According to B2GP-PLYP-D3(BJ)//ωB97X-D3(BJ), dissociative electron capture by BCl2(NCO) in the gas phase giving BCl2 + NCO⁻ (remark: not checked against measurements) has a minimum energy thermochemically required for the reaction at 0 K of 2.16 eV. At the r2SCAN on r2SCAN+rVV10 geometries level, a Mo atom (in Cl3MoO; bonded to O and 3 Cl, and to 2 Ru of the surface) of reacted MoOCl4 (split into Cl3MoO (on Al and Ru) and Cl (on Al and Ru)) on bare RuAl(110) surface (θ = 1.00 nm⁻²) (remark: other products may be lower) shows a Bader charge on Mo in the ground state of 1.61 e, a Q_Bader of Mo (final state, incl. core-hole charge) of 1.18 e and an extra electrons in the adsorbate's Bader volumes with the core hole relative to the ground state (overestimate of charge transfer) of 1.23. At the DFT-HSE06 level, Cl on C's site next to interstitial O in 4H-SiC in P63mc (4H polytype, charge 0, spin 1/2, on the quasi-cubic site of C, about Cs symmetry, nucleus: O with 3 Si at 1.68 to 1.99 Å, part of the defect, 3.91 Å from the atom with the most spin) shows a smallest-magnitude principal value of the ¹⁷O hyperfine tensor of -2.05 MHz, an intermediate-magnitude principal value of the ¹⁷O hyperfine tensor of -2.29 MHz, a largest-magnitude principal value of the ¹⁷O hyperfine tensor of -2.68 MHz and a core contribution to the ¹⁷O Fermi contact term of 0.05 MHz. At the DFT-PBEsol level, tetragonal (P42/nmc) ZrO2 with Y on 6.25% of the cation sites, Ga on 6.25% of the cation sites and compensating vacancies on 3.12% of the O sites (stress-free, one quasi-random Zr28Y2Ga2O62 cell) (remark: the same calculation in r2SCAN+rVV10 missed its lab check) shows an energy relative to the polar o-phase (Pca2_1) of -29.5 meV per formula unit. At the ωB97X-D3(BJ) level, the transition state of the gas-phase ligand exchange TaCl5 + Si2H6 → TaHCl4 + SiH3SiH2Cl (singlet path) shows a length of the forming Si–Cl bond of 2.30 Å and a Mayer bond order of the incipient Si···Cl bond of 0.67. According to PW6B95-D3(BJ)//ωB97X-D3(BJ), the reactant complex of the gas-phase protolysis WOCl4 + (CH3)3CNH2 → WO((CH3)3CNH)Cl3 + HCl (singlet) (remark: not checked against measurements) has an enthalpy change from the free reactants at 298 K of -99.3 kJ/mol. At the DFT-HSE06 level, Cl on O's site in amorphous In-Ga-Zn oxide (In:Ga:Zn = 10:1:1) (at an O site originally bonded to In at 2.08 Å, Zn at 2.09 Å, In at 2.11 Å, In at 2.52 Å, Fermi level at the conduction band minimum, against ½Cl2 and ½O2) (remark: a learned potential made the glass; not checked against measurements; one site in one model; may include the glass's own relaxation) shows an energy of formation for charge state +1 of 0.80 eV. At the scalar-relativistic r2SCAN level, an isolated pair of neutral Cs and Hg atoms (lowest electronic state found, spin-unrestricted) shows an expectation value of S² at a separation of 1.5 Å of 0.76, an expectation value of S² at a separation of 1.6 Å of 0.76, an expectation value of S² at a separation of 1.8 Å of 0.76, an expectation value of S² at a separation of 2 Å of 0.76, an expectation value of S² at a separation of 2.2 Å of 0.76 and an expectation value of S² at a separation of 2.4 Å of 0.76. At the HSE06-D3(BJ) on r2SCAN+rVV10 geometries level, one Xe atom on free-standing pristine hexagonal bilayer SiO2 (remark: r2SCAN+rVV10 missed its lab check on the few such cases measured) shows a physisorption energy (negative if bound) of -0.210 eV and an energy at the in-pore minimum relative to the free gas of 0.93 eV. According to DFT-r2SCAN, a freestanding 1.1-nm-thick (111)-oriented thin film of Rh in Fm-3m, No. 225 (5-atomic-layer slab, ordered N adsorption on the top side at a coverage of 8 × 10¹⁴ atoms/cm², conduction along [10-1] at 300 K) (remark: not checked against measurements; magnetic here, unlike the bulk, perhaps spuriously; functionals differ widely on its moments; the adsorbed layer is unstable against desorbing as molecules) has a ballistic electrical conductance per unit width with a rigid -0.2 eV shift of the Fermi level of 21.7 G₀/nm, a ballistic electrical conductance per unit width with a rigid -0.1 eV shift of the Fermi level of 21.8 G₀/nm, a ballistic electrical conductance per unit width with a rigid +0.1 eV shift of the Fermi level of 20.7 G₀/nm and a ballistic electrical conductance per unit width with a rigid +0.2 eV shift of the Fermi level of 20.3 G₀/nm. At the rev-vdW-DF2 on r2SCAN+rVV10 geometries level, single In atom on a freestanding h-BN sheet, one layer thick, with a divacancy (remark: the same calculation in r2SCAN+rVV10 missed its lab check) shows an E_bind at the most favourable binding site, free-atom reference, positive when bound of 4.64 eV, a penetration transition-state energy vs. free atom of -4.13 eV, an energy at the global minimum site vs. adatom on the pristine sheet of -4.35 eV and an energy change from an adatom on the pristine sheet to the transition state for crossing the sheet of -3.84 eV. At the DFT-r2SCAN level, an O atom (bonded to 2 In and 1 Ga; to 3 In and 1 Ga without the defect; 2.12 Å from the defect) at an O vacancy (charge +2; the missing O was bonded to 2 In and 1 Ga; nearest metals In at 2.1 Å, In at 2.7 Å, Ga at 3.0 Å, Ga at 3.1 Å and Ga at 3.2 Å) in In-Ga-O in the amorphous phase (In:Ga at. ratio 1:1) (remark: not checked against measurements; a learned potential made the glass; includes a lasting rearrangement of the glass; without the cell's charged background, about 0.2 eV higher per unit of positive charge; with the core hole its sign may differ) shows a ΔE_B(O 1s, initial state) with respect to the pristine-film O average of 0.02 eV and an initial-state oxygen 1s core-electron binding energy minus that of the same atom without the defect of 0.00 eV. At the ωB97M-V/SMD//B3LYP-D4 level, the splitting of the silicon model compound Si(OH)3-SiH3 at the Si-Si bond by the H2F3⁻ anion in water (3 extra explicit H2O, [etchant] = 1 M, associative pathway) (remark: this method missed its lab check) shows a ΔG_RC relative to isolated reactants (T = 25 °C) of 10.2 kJ/mol, a ΔG‡(TS1) vs. separated reactants (Si–F formation, 25 °C) of 50.9 kJ/mol, a free energy ΔG of the reaction intermediate referenced to infinitely separated reactants (adduct, 25 °C) of 33.2 kJ/mol, a ΔG(TS2) vs. separated reactants (Si–Si cleavage, 4 H transfers, 25 °C) of 50.4 kJ/mol and a Gibbs free energy of the product complex relative to the separated reactants at 25 °C of -128.1 kJ/mol. At the DFT-PBEsol level, an individual Pt atom on an uncovered InP(110) substrate (remark: the same calculation in r2SCAN+rVV10 missed its lab check on metal adatoms; the adatom is metastable, as it's lower once it enters or rearranges the surface) shows an E_ads (vs. isolated atom, negative = bound) of -5.531 eV. At the optB88-vdW//rev-vdW-DF2 level, the H2* → 2 H* step over Ir(111) with ethylcyclopentadienyl (EtCp) preadsorbed at 2.5 ligands/nm² (A = 1.61 nm²) (remark: not checked against measurements; it may split as it lands) shows a reaction energy at infinite separation of the adsorbed species of -0.67 eV. At the HSE06 on r2SCAN geometries level, a Ga atom (bonded to 4 O; 3.88 Å from the defect) at interstitial H (charge +1; as a hydroxyl; nearest metals In at 2.5 Å, Zn at 2.5 Å, Zn at 2.5 Å, Ga at 2.9 Å and In at 3.2 Å) in amorphous oxide with a metal composition of In:Ga:Zn = 1:1:2 (remark: such values missed their lab check; a learned potential made the glass) shows a C_Q (e²qQ/h) of ⁷¹Ga of -15.7 MHz. At the RPBE//rev-vdW-DF2 level, NbSi2(10-11) surface in P6422, No. 181 (outer planes as cut: Nb/NbSi/Si/Si at depths of 0.0/0.6/1.1/1.7 Å) (remark: not checked against measurements) shows an E_vac − E_F of 3.26 eV. Experiment gives NbSi2 (P6222) a work function of 4.18 eV (298 K). At the r2SCAN + T-matrix and Boltzmann transport level, Zn substituting for Ge (Zn_Ge) in zinc-blende GeSi (ordered approximant, net defect charge -2 e, 1×10²⁶ defects/m³, e-ph scattering omitted) (remark: this method missed its lab check on dopants that give free carriers; the real, disordered material conducts heat much less well) shows an average defect scattering rate of 0.5 THz phonons from mass contrast alone of 9.7e-05 ns⁻¹, an average defect scattering rate of 1 THz phonons from mass contrast alone of 0.0017 ns⁻¹, an average defect scattering rate of 1.5 THz phonons from mass contrast alone of 0.0097 ns⁻¹, an average defect scattering rate of 2 THz phonons from mass contrast alone of 0.041 ns⁻¹, an average defect scattering rate of 3 THz phonons from mass contrast alone of 0.60 ns⁻¹ and an average defect scattering rate of 4 THz phonons from mass contrast alone of 1.2 ns⁻¹. At the ωB97X-D3(BJ) level, gaseous SiHF2I⁺ (doublet, cation of: difluoroiodosilane) shows a Hirshfeld spin population ρ_spin of each F of 0.01 and an I Hirshfeld spin population of 0.96. According to PBE0-D3(BJ)//ωB97X-D3(BJ), dissociative electron ionisation of isolated Bi(OH)3 (products: Bi(OH)2, OH⁺, 2 e⁻) (remark: not checked against measurements) has a minimum energy thermochemically required for the reaction at 0 K of 16.24 eV. At the r2SCAN+rVV10 level, single W atom on freestanding monolayer 1H-MoTe2 with an O_Te substitutional defect in the upper face (landing site when arriving from above) shows a Q_B(W) of 0.84 e, a Hirshfeld atomic spin moment, W of 0.00 μ_B, a total spin moment of the cell of 0 μ_B, a nearest-neighbor W–O distance of 2.15 Å, a nearest-neighbor W–Mo distance of 2.54 Å and a nearest-neighbor W–Te distance of 2.69 Å. At the HSE06//r2SCAN+rVV10 level, AlN(10-10), with one OH on each top Al and one H on each top N, after adsorbing 2.2 HF per nm² (cell area 0.93 nm²) (remark: a rebuilt layer, which a real surface needn't reach; the starting surface has a lower form) shows a vacuum level shift relative to the unmodified surface, referenced to the electrostatic potential deep in the slab of -0.86 eV. According to DD-PBE0 on HSE06 geometries, the Co interstitial (Co_i) in diamond cubic Si (charge +1, spin 1, about Td symmetry, nucleus: Si with 4 Si at 2.35 to 2.36 Å, 4.73 Å from the atom with the most spin, mean of 4 alike) (remark: the isotropic part lacks core polarization) has a Si-29 contact hyperfine constant of 0.56 MHz and a silicon-29 dipolar hyperfine coupling constant (A∥ − A_iso)/2 of -0.14 MHz. At the DFT-r2SCAN level, an In atom (bonded to 5 O at 2.06 to 2.28 Å) in amorphous oxide with a metal composition of In:Ga:Zn = 2:2:1 (defect-free, melt-quenched sample 3) (remark: such values missed their lab check, which had only other elements; a learned potential made the glass) shows a ¹¹⁵In nuclear quadrupole coupling constant (C_Q) of -179 MHz and a quadrupolar asymmetry of 0.49. According to rev-vdW-DF2, an adsorbed layer of nitrogen atoms on ScSi(010) (Sc/Si-terminated, unit cell with c < a < b) (A = 1.16 nm²) (remark: not checked against measurements; lies above a mixture of thinner and denser layers in rev-vdW-DF2) has an average formation energy per adsorbate at a coverage of 3.4 nm⁻², relative to gas-phase N2 of -1.17 eV and an average formation energy per adsorbate at a coverage of 5.2 nm⁻², relative to gas-phase N2 of -1.15 eV. At the harmonic transition-state theory on optB88-vdW//rev-vdW-DF2 level, the reaction Ta(NH2)Cl4* → Ta(HCl)(NH)Cl3* on N-terminated ε-TaN(10-11) (remark: the same calculation in rev-vdW-DF2 missed its lab check on barriers; the barrier may be far too high, as the path may not begin at the reactant's lowest pose) shows a base-10 logarithm of the reverse reaction rate constant in s⁻¹ at 300 °C of 9.6. At the r2SCAN on r2SCAN+rVV10 geometries level, a vacuum-separated HfO2 (011) slab containing 6 cation planes and constructed from the non-centrosymmetric orthorhombic structure (space group Pca2_1) (polarization along c, 1 OH⁻ adsorbed on the positive surface and 1 H⁺ on the negative surface per 37 Å² cell) (remark: not checked against measurements; sensitive to the arrangement of H) shows a vacuum level difference between the polar faces (positive minus negative) of 1.19 eV. According to PBE0-D3(BJ)//ωB97X-D3(BJ), the gas-phase dissociative electron attachment e⁻ + BBr2I → BBrI⁻ + Br (remark: not checked against measurements) has a minimum energy thermochemically required for the reaction at 0 K of 2.56 eV. At the r2SCAN + T-matrix level, Er substituting for Ga (Er_Ga) in ZnInGaO4 in R3m, No. 160 (ordered model, charge q = 0) (remark: not checked against measurements; the real, disordered material conducts heat much less well) shows a phonon-scattering resonance frequency f_res of 2.3 THz. According to HSE06 ΔSCF on r2SCAN geometries, a random atom in Ga-Zn-O in the amorphous phase (Ga:Zn at. ratio 1:1) (pristine structure) (remark: not checked against measurements; a learned potential made the glass) has a mean Ga 2p core-level binding-energy shift over 4 sites (relative to the Ga mean in the defect-free film) of -0.04 eV, an E_b(Ga 2p, lowest of 4 sites) − E_b(Ga 2p, defect-free film mean) of -0.40 eV, an E_b(Ga 2p, highest of 4 sites) − E_b(Ga 2p, defect-free film mean) of 0.33 eV, a 1σ scatter in ΔE_B(Ga 2p) over 4 sites of 0.30 eV, a mean O 1s core-level binding-energy shift over 16 sites (relative to the O mean in the defect-free film) of -0.15 eV and an E_b(O 1s, lowest of 16 sites) − E_b(O 1s, defect-free film mean) of -0.57 eV. According to optB88-vdW//rev-vdW-DF2, the reaction Al(CH3CH(CH2)CH3)2(CH2CHCH2)* → Al(CH3CH(CH2)CH3)2* + CH2CHCH2* on Al/Rh-terminated RhAl(110) (remark: this method puts whole depositions too far uphill; a bond is so stretched that an adsorbate may be little more than its pieces) has a reaction energy at infinite separation of the adsorbed species of -0.49 eV. At the PBEsol + non-self-consistent spin-orbit coupling on rescaled r2SCAN geometries level, an unsupported Ø 0.57 nm nanowire with [100] axial orientation, made of Ag in Fm-3m, No. 225 (longitudinal transport at 300 K, 6 atoms per period) (remark: not checked against measurements; very sensitive to the Fermi level) shows a ballistic conductance of 2.27 G₀, a Sharvin conductance per unit area of 0.713 ×10¹⁵ S/m², a per-area ballistic conductance ratio (G/A)/(G/A)_bulk of 0.820 and an electrical conductivity normalized to the bulk value for the same constant relaxation time of 0.644.